First-principles data

With r2SCAN+D3(BJ), we obtain for C10H6As4O4 (space group Fmmm, orthorhombic) (+1.2% biaxial strain parallel to (001)) a lattice constant a of 6.564 Å, a lattice constant b of 12.02 Å, a lattice constant c of 18.17 Å, a density of 2.270 g/cm³, a mean distance to the nearest neighbour of 1.272 Å and a shortest distance from H to its first shell of neighbours of 0.974 Å.
With OFR2, we obtain for CaRh3Ge2 (space group P6/mmm) (-1% uniaxial strain along [0001]) (remark: doubtful: the k-mesh, or the interpolation on it, may be too coarse) a density of states within about 0.2 eV of the Fermi level of 0.313 states/eV per atom.
Calculations on SiBi4Se7 (space group P-3m1) with r2SCAN+rVV10 (remark: doubtful) yield a hole mass (harmonic mean over directions) of 0.277 m_e.
Calculations on ordered Sn0.5Ge0.5S0.5Se0.5 (space group P2/m, monoclinic) with MACE-MPA-0 (machine-learned potential) yield a lowest optical phonon at the zone centre (negative if imaginary) of -101.0 cm⁻¹.
With GFN1-xTB (tight binding), we obtain for Sn6SiC (space group P3m1, trigonal) a lowest optical phonon at the zone centre (negative if imaginary) of -35.46 cm⁻¹.
Calculations on HfCoSi (space group Pnma) (-1% biaxial strain in the (010) plane) with r2SCAN meta-GGA yield a lattice constant a of 6.297 Å, a lattice constant b of 3.843 Å, a lattice constant c of 6.946 Å, a density of 10.49 g/cm³, a mean distance to the nearest neighbour of 2.437 Å and a shortest distance from Co to its first shell of neighbours of 2.307 Å.
With rev-vdW-DF2, we obtain for SnSi4C (space group P3m1, trigonal) a volume of 18 Å³ per atom.
Calculations on KLiNb2O6 (space group Amm2) with GGA-PBEsol yield a computed smallest direct gap of 2.612 eV.
Calculations on C5H5F3Zr (space group P2_1/m, monoclinic) (at 1.5 GPa) with M06-2X yield a computed band gap of 8.1 eV.
With HSE06 hybrid DFT, we obtain for GaCu3Ca2 (space group R-3m, rhombohedral) a lowest optical phonon at the zone centre (negative if imaginary) of 98.78 cm⁻¹.
With r2SCAN+rVV10, we obtain for C16H11IO (space group P1, triclinic) a hole mass (harmonic mean over directions) of 2.369 m_e.
Calculations on Nb2Au (space group I4/mcm) with WC yield a density of states within about 0.2 eV of the Fermi level of 0.969 states/eV per atom.
Calculations on PtTaS2Se2 (space group P2/m, monoclinic) (at 4 GPa) with HSE06+D3(BJ) yield a computed band gap of 0.0 eV.
With r2SCAN meta-GGA, we obtain for ErNaO2 (space group I4_1/amd, tetragonal) a formation energy of -3.2 eV per atom.
With GGA-PBEsol, we obtain for Al4Pt2W2Nb (space group C222, orthorhombic) (at 8 GPa) a volume of 15 Å³ per atom.
With MS1, we obtain for AgHF2 (silver hydrogen fluoride) (space group P6_3/mmc, hexagonal) (+1.6% biaxial strain parallel to (0001)) a computed band gap of 1.9 eV.
With r2SCAN meta-GGA, we obtain for LuCsTe2 (space group P6_3/mmc, hexagonal) a formation energy of -1.6 eV per atom.
With BEEF-vdW, we obtain for Mo2NbS4Se2 (space group P3m1, trigonal) a formation energy of -0.8 eV per atom.
With HSE06 hybrid DFT, we obtain for InAsS3Se (space group P1) (on the lattice of InPS3Se) a mean distance to the nearest neighbour of 2.240 Å and a mean distance from the As site to its 4 nearest neighbours of 2.201 Å.
With LDA+U, we obtain for a 2D sheet of CrWO6 (with the lattice vectors of WMoO6) (remark: doubtful) an ionization energy of 9.1 eV.
Calculations on La2SbTe (space group Fd-3m, cubic) with PET-MAD-S 1.6 (machine-learned potential) yield a longitudinal speed of sound in a polycrystal of 3.694 km/s, a transverse speed of sound in a polycrystal of 2.001 km/s and an elastic Debye temperature of 204.0 K.
Calculations on CuNi6Os (space group P4/mmm, tetragonal) with GGA-PBEsol (remark: without LO-TO splitting) yield a highest zone-center phonon of 293 cm⁻¹.
With PET-OMAD-S+D3(BJ) (machine-learned potential), we obtain for ScTeCl (space group Pmmn, orthorhombic) a volume of 26 Å³ per atom.
With PBEsol+D3(BJ), we obtain for C4O2Se4 (space group P21/c) (+1.5% biaxial strain in the (010) plane, other dimensions held) an electron effective mass of 3.49 electron masses.
Calculations on InB3N2As2 (space group Cm, monoclinic) (at 3 GPa) with vdW-DF-cx yield a density of states within about 0.2 eV of the Fermi level of 0.224 states/eV per atom.
With HSE06 hybrid DFT, we obtain for Sc3O (space group P6322) (+0.5% biaxial strain in the (0001) plane) a density of states within about 0.2 eV of the Fermi level of 0.605 states/eV per atom.
Calculations on ordered MnSn0.5Ge0.5 (space group I4mm, tetragonal) (+1% biaxial strain parallel to (001)) with r2SCAN-L yield a volume of 15 Å³ per atom.
With rev-vdW-DF2, we obtain for Pt3TeSSe4 (space group P3m1) a reflectance at 589 nm of 58.77 %, a refractive index at 589 nm of 3.720, an extinction coefficient at 589 nm of 3.717, a refractive index at 193 nm of 1.643 and an extinction coefficient at 193 nm of 1.792.
Calculations on ZnPd3O6 (space group Cmmm, orthorhombic) (uniaxially strained by -1.5% along [010], zero transverse strain) with HSE06 hybrid DFT yield a mean distance to the nearest neighbour of 1.978 Å, a shortest distance from O to its first shell of neighbours of 1.935 Å and a longest distance from O to its first shell of neighbours of 2.148 Å.
Calculations on Al3Ni4Ta (space group P4/mmm, tetragonal) with PET-OMat-S (machine-learned potential) yield a shear modulus (Hill average) of 62.30 GPa, a Young's modulus (Hill average) of 166.4 GPa, an elastic constant C11 of 209.1 GPa, an elastic constant C12 of 144.7 GPa, an elastic constant C13 of 154.7 GPa and an elastic constant C33 of 195.5 GPa.
Calculations on SnCoAu2 (space group F-43m, cubic) with optB88-vdW (remark: doubtful: it includes the strain energy of another functional's geometry) yield a formation energy of 0.3 eV per atom.
With HSE06 hybrid DFT, we obtain for YScAlN3 (space group Imm2) a computed smallest direct gap of 2.285 eV.